First-principles data

Q: What does DFT-r2SCAN give for Ni2S3 in R-3c?
A: The nearest-neighbour Ni–S distance is 2.28 Å.

Task: estimate the DFT-r2SCAN result for Rh4Al in I4/m.
Answer: average Rh Bader charge -0.50 e and average Al Bader charge 1.99 e

Task: estimate the DFT-r2SCAN result for TlMnNpS4 in P21/m.
Answer: number of 5f electrons per neptunium atom in filled states 4.0, DOS-weighted average of E − E_F over occupied Np 5f states -0.98 eV, number of 3p electrons per sulfur atom in filled states 4.5 and DOS-weighted average of E − E_F over occupied S 3p states -2.87 eV

Task: estimate the DFT-r2SCAN result for alpha-ZnP2O6 in C2/c.
Answer: Bader volume averaged over Zn sites 8.8 Å³, Bader volume averaged over P sites 2.8 Å³ and Bader volume averaged over O sites 14.5 Å³

Task: estimate the DFT-r2SCAN result for TiV5W4 in P4/mmm.
Answer: number of 3d electrons per titanium atom in filled states 2.9, DOS-weighted average of E − E_F over occupied Ti 3d states -1.23 eV, number of 3d electrons per vanadium atom in filled states 3.9, DOS-weighted average of E − E_F over occupied V 3d states -1.54 eV, number of 5d electrons per tungsten atom in filled states 5.1 and DOS-weighted average of E − E_F over occupied W 5d states -2.20 eV

Task: estimate the r2SCAN+U+rVV10 result for CsTlMn2Br6 in C2/c.
Answer: magnitude of the Mn spin magnetic moment with spin-orbit coupling 4.39 Bohr magnetons

Q: What does DFT-r2SCAN give for EuCu2Ge2 in I4/mmm?
A: The ħω_p (intraband, unscreened) is 4.41 eV, the lowest principal unscreened plasma frequency is 3.82 eV, the lowest plasmon frequency is 14.89 eV, the fraction of incident sunlight absorbed by an opaque specimen is 43 %, the visible light transmission (VLT) through a 10 nm film is 36 % and the energy width ΔE of the hyperbolic window is 0.00 eV.

Q: What does r2SCAN+U+rVV10 shifted to the HSE06 gap give for InTiVCl6 in C2/c?
A: The refractive index along the b axis at 589 nm is 2.05, the n (λ = 589 nm, E at 26° to c) is 2.11 and the n(589 nm) at 26° from the a axis is 2.22.